Simulation summary

an isolated neutral Ag–Hf atom pair (lowest electronic state obtained, classical binary collision, repulsive part of the potential only, energy in the centre-of-mass frame) was studied in scalar-relativistic ωB97M-V (remark: not checked against measurements), where its transport cross section at 100 eV equals 5.05 Å², its transport cross section at 300 eV equals 3.31 Å², its transport cross section at 1000 eV equals 1.95 Å² and its transport cross section at 3000 eV equals 1.11 Å².
an isolated neutral Cr–Pb atom pair (lowest electronic state obtained, classical binary collision, repulsive part of the potential only, energy in the centre-of-mass frame) was studied in scalar-relativistic MP2 (remark: not checked against measurements; less sure, as one determinant describes the pair poorly), where its transport cross section at 3000 eV equals 0.895 Å².
an isolated neutral Ge–Tc atom pair (lowest electronic state obtained, classical binary collision, repulsive part of the potential only, energy in the centre-of-mass frame) was studied in scalar-relativistic r2SCAN (remark: not checked against measurements), where its transport cross section at 100 eV equals 4.34 Å², its transport cross section at 300 eV equals 2.72 Å², its transport cross section at 1000 eV equals 1.47 Å² and its transport cross section at 3000 eV equals 0.797 Å².
Within scalar-relativistic PBE0, an isolated pair of neutral H and Te atoms (lowest electronic state found, classical scattering by the repulsive part of the potential, by centre-of-mass energy) (remark: not checked against measurements) is found to have a transport cross section at 100 eV of 1.21 Å², a transport cross section at 300 eV of 0.560 Å², a transport cross section at 1000 eV of 0.207 Å² and a transport cross section at 3000 eV of 0.0668 Å².
Within scalar-relativistic PBE0, an isolated neutral Cu–La atom pair (lowest electronic state obtained, classical binary collision, repulsive part of the potential only, energy in the centre-of-mass frame) (remark: not checked against measurements) is found to have a transport cross section at 100 eV of 4.27 Å², a transport cross section at 300 eV of 2.76 Å², a transport cross section at 1000 eV of 1.58 Å² and a transport cross section at 3000 eV of 0.845 Å².
an isolated neutral Ne–K atom pair (lowest electronic state obtained, classical binary collision, repulsive part of the potential only, energy in the centre-of-mass frame) was studied in scalar-relativistic r2SCAN (remark: not checked against measurements), where its transport cross section at 100 eV equals 2.61 Å², its transport cross section at 300 eV equals 1.38 Å², its transport cross section at 1000 eV equals 0.642 Å² and its transport cross section at 3000 eV equals 0.257 Å².
an isolated neutral S–Br atom pair (lowest electronic state obtained, classical binary collision, repulsive part of the potential only, energy in the centre-of-mass frame) was studied in scalar-relativistic r2SCAN (remark: not checked against measurements), where its transport cross section at 100 eV equals 3.81 Å², its transport cross section at 300 eV equals 2.22 Å², its transport cross section at 1000 eV equals 1.08 Å² and its transport cross section at 3000 eV equals 0.512 Å².
an isolated neutral Sc–Au atom pair (lowest electronic state obtained, classical binary collision, repulsive part of the potential only, energy in the centre-of-mass frame) was studied in scalar-relativistic ωB97M-V (remark: not checked against measurements), where its transport cross section at 100 eV equals 4.36 Å², its transport cross section at 300 eV equals 2.77 Å², its transport cross section at 1000 eV equals 1.56 Å² and its transport cross section at 3000 eV equals 0.829 Å².
Within scalar-relativistic LDA, an isolated neutral Ti–W atom pair (lowest electronic state obtained, classical binary collision, repulsive part of the potential only, energy in the centre-of-mass frame) (remark: not checked against measurements) is found to have a transport cross section at 100 eV of 3.82 Å², a transport cross section at 300 eV of 2.55 Å², a transport cross section at 1000 eV of 1.47 Å² and a transport cross section at 3000 eV of 0.793 Å².
Within scalar-relativistic PBE0, an isolated neutral Sc–Rb atom pair (lowest electronic state obtained, classical binary collision, repulsive part of the potential only, energy in the centre-of-mass frame) (remark: not checked against measurements) is found to have a transport cross section at 100 eV of 4.36 Å², a transport cross section at 300 eV of 2.54 Å², a transport cross section at 1000 eV of 1.26 Å² and a transport cross section at 3000 eV of 0.605 Å².
an isolated neutral B–K atom pair (lowest electronic state obtained, classical binary collision, repulsive part of the potential only, energy in the centre-of-mass frame) was studied in scalar-relativistic MP2 (remark: not checked against measurements), where its transport cross section at 100 eV equals 2.07 Å², its transport cross section at 300 eV equals 1.04 Å², its transport cross section at 1000 eV equals 0.403 Å² and its transport cross section at 3000 eV equals 0.150 Å².
an isolated neutral As–Lu atom pair (lowest electronic state obtained, classical binary collision, repulsive part of the potential only, energy in the centre-of-mass frame) was studied in scalar-relativistic ωB97M-V (remark: not checked against measurements), where its transport cross section at 100 eV equals 4.65 Å², its transport cross section at 300 eV equals 2.97 Å², its transport cross section at 1000 eV equals 1.67 Å² and its transport cross section at 3000 eV equals 0.937 Å².
Within scalar-relativistic PBE0, an isolated neutral Al–Ni atom pair (lowest electronic state obtained, classical binary collision, repulsive part of the potential only, energy in the centre-of-mass frame) (remark: not checked against measurements) is found to have a transport cross section at 100 eV of 2.80 Å², a transport cross section at 300 eV of 1.70 Å², a transport cross section at 1000 eV of 0.824 Å² and a transport cross section at 3000 eV of 0.379 Å².
an isolated neutral Ru–Sn atom pair (lowest electronic state obtained, classical binary collision, repulsive part of the potential only, energy in the centre-of-mass frame) was studied in scalar-relativistic CCSD(T) (remark: not checked against measurements), where its transport cross section at 100 eV equals 5.28 Å².
Within scalar-relativistic Hartree-Fock, an isolated pair of neutral Si and W atoms (lowest electronic state found, classical scattering by the repulsive part of the potential, by centre-of-mass energy) (remark: not checked against measurements) is found to have a transport cross section at 100 eV of 4.02 Å², a transport cross section at 300 eV of 2.45 Å², a transport cross section at 1000 eV of 1.25 Å² and a transport cross section at 3000 eV of 0.637 Å².
Within scalar-relativistic r2SCAN, an isolated pair of neutral Pb and Bi atoms (lowest electronic state found, classical scattering by the repulsive part of the potential, by centre-of-mass energy) (remark: not checked against measurements) is found to have a transport cross section at 100 eV of 6.45 Å², a transport cross section at 300 eV of 4.33 Å², a transport cross section at 1000 eV of 2.59 Å² and a transport cross section at 3000 eV of 1.48 Å².
Within scalar-relativistic LDA, an isolated neutral Mg–Ir atom pair (lowest electronic state obtained, classical binary collision, repulsive part of the potential only, energy in the centre-of-mass frame) (remark: not checked against measurements) is found to have a transport cross section at 100 eV of 3.70 Å², a transport cross section at 300 eV of 2.28 Å², a transport cross section at 1000 eV of 1.19 Å² and a transport cross section at 3000 eV of 0.598 Å².
Within scalar-relativistic MP2, an isolated neutral Ar–Mo atom pair (lowest electronic state obtained, classical binary collision, repulsive part of the potential only, energy in the centre-of-mass frame) (remark: not checked against measurements) is found to have a transport cross section at 100 eV of 4.08 Å², a transport cross section at 300 eV of 2.45 Å², a transport cross section at 1000 eV of 1.26 Å² and a transport cross section at 3000 eV of 0.606 Å².
Within scalar-relativistic r2SCAN, an isolated neutral N–Br atom pair (lowest electronic state obtained, classical binary collision, repulsive part of the potential only, energy in the centre-of-mass frame) (remark: not checked against measurements) is found to have a transport cross section at 100 eV of 2.52 Å², a transport cross section at 300 eV of 1.47 Å², a transport cross section at 1000 eV of 0.669 Å² and a transport cross section at 3000 eV of 0.292 Å².
an isolated neutral Rb–Ir atom pair (lowest electronic state obtained, classical binary collision, repulsive part of the potential only, energy in the centre-of-mass frame) was studied in scalar-relativistic r2SCAN (remark: not checked against measurements), where its transport cross section at 100 eV equals 4.92 Å², its transport cross section at 300 eV equals 3.26 Å², its transport cross section at 1000 eV equals 1.88 Å² and its transport cross section at 3000 eV equals 1.04 Å².
Within scalar-relativistic Hartree-Fock, an isolated pair of neutral Si and Cs atoms (lowest electronic state found, classical scattering by the repulsive part of the potential, by centre-of-mass energy) (remark: not checked against measurements) is found to have a transport cross section at 100 eV of 4.81 Å², a transport cross section at 300 eV of 2.68 Å², a transport cross section at 1000 eV of 1.31 Å² and a transport cross section at 3000 eV of 0.613 Å².
an isolated neutral H–Zr atom pair (lowest electronic state obtained, classical binary collision, repulsive part of the potential only, energy in the centre-of-mass frame) was studied in scalar-relativistic r2SCAN (remark: not checked against measurements), where its transport cross section at 100 eV equals 1.11 Å², its transport cross section at 300 eV equals 0.501 Å², its transport cross section at 1000 eV equals 0.164 Å² and its transport cross section at 3000 eV equals 0.0519 Å².
Within scalar-relativistic r2SCAN, an isolated neutral Ru–Pd atom pair (lowest electronic state obtained, classical binary collision, repulsive part of the potential only, energy in the centre-of-mass frame) (remark: not checked against measurements) is found to have a transport cross section at 100 eV of 4.64 Å², a transport cross section at 300 eV of 3.06 Å², a transport cross section at 1000 eV of 1.81 Å² and a transport cross section at 3000 eV of 0.993 Å².
an isolated neutral Zn–Pb atom pair (lowest electronic state obtained, classical binary collision, repulsive part of the potential only, energy in the centre-of-mass frame) was studied in scalar-relativistic MP2 (remark: not checked against measurements), where its transport cross section at 100 eV equals 4.80 Å² and its transport cross section at 300 eV equals 3.13 Å².